DFT-PBEsol predicts that CeFe₂Zn₃ (P6/mmm, no. 191) (remark: doubtful) has a density of states within about 0.4 eV of the Fermi level of 1.542 states/eV per atom and a largest spin moment on one atom of 2.061 μB.